amorphous InGaZnO4 with 6.9 OH per nm², reaction Ru(tmm)(CO)3 → Ru(tmm)(CO)2* + CO (Ru(tmm)(CO)3 = tricarbonyl(trimethylenemethane)ruthenium) at a full inhibitor layer of butanethiol (bound by BuSH + OH* → C4H9S* + H2O; 5.2 per nm²), less one molecule per cell,, 1.16 nm² cell, gas at 10 Pa / transition-state theory on optB88-vdW//r²SCAN+rVV10 (remark: not checked against measurements; a higher saddle may lie on the way; no saddle was found; one patch of a glass that a learned potential made; the products lie above the transition state; the slab has a lower form; with estimated vibrations) / log10 of the net turnover frequency in s⁻¹ at 150 °C, neglecting competing reactions: -25.9 / log10 of the net turnover frequency in s⁻¹ at 250 °C, neglecting competing reactions: -21.0 / log10 of the net turnover frequency in s⁻¹ at 350 °C, neglecting competing reactions: -17.6
O-deficient, La-doped monoclinic ZrO2 (P21/c), 12.5% of cation sites holding La and 3.12% of O sites empty for charge neutrality, epitaxially strained to the (001) plane of the polar phase at 0% biaxial strain, in its own lowest-energy orientation, single Zr28La4O62 SQS / r2SCAN (remark: not checked against measurements) / tr(ε^S)/3 (static, relative): 21.3 / static permittivity normal to the film at fixed strain, with its long axis along the film's normal and its twofold axis in the film's plane: 18.6 / one third of the trace of the optical dielectric tensor: 4.76 / minimum principal value of the static relative permittivity tensor at fixed strain: 18.4 / median principal value of the static relative permittivity tensor, constant strain: 22.1 / ε_max^S (static, largest principal value): 23.3